First-principles data

Calculations on the reaction [C4H9S]* + MoCp2H2 → H* + [C4H9S]MoH(C5H5)2 (MoCp2H2 = bis(cyclopentadienyl)dihydridomolybdenum) at a full inhibitor layer of butanethiol (bound by BuSH → C4H9S* + ½ H2; 5.9 per nm²) on bare Mo(110) surface (1.54 nm² surface unit cell) with r2SCAN+rVV10 (remark: not checked against measurements; other bonds change too) yield a reaction energy from the separated reactants to the adsorbed products of 3.68 eV and a ΔE_rxn (separated reactants → separated products) of 2.07 eV.

With rev-vdW-DF2//r2SCAN+rVV10, we obtain for the reaction Si4H10(g) → Si2H5* + Si2H5* (dissociative adsorption; the two halves go to facing atoms of two dimer rows) at whichever two nearby dimer atoms give the lowest path (bare Si and bare Si) on bare Si(001)-2×1 surface (surface cell area 2.36 nm²) (remark: not checked against measurements; a state with two lone dangling bonds may have a lower, spin-polarized form) an energy change on going from the separated reactants to the product of -2.14 eV.

Calculations on the reaction Si-H + H2O → Si-OH + H2 of one molecule with one Si-H bond in hydrogenated amorphous silicon nitride (SiN:H) with 20% H (modelled as Si44N62H26) (at one 1.49 Å bond picked for a low transition state, with the attacked Si bonded to 1 H and 3 N, and the leaving H to 1 Si) with r2SCAN+rVV10 (remark: this method missed its lab check on reaction energies; the glass is a bond-switching model) yield a reaction energy (relative to the gas-phase molecule and pristine glass, by-product in the gas phase, negative if exothermic) of -1.41 eV.

Calculations on the reaction Ni(iPr-amd)* + H* → Ni* + HiPr-amd* on Ni/Si-terminated NiSi(111) (HiPr-amd: N,N'-diisopropylacetamidine, iPr-amd: N,N'-diisopropylacetamidinate) with optB88-vdW//rev-vdW-DF2 (remark: this method puts whole depositions too far uphill) yield an energy change of the surface reaction, each species adsorbed on its own of 0.39 eV.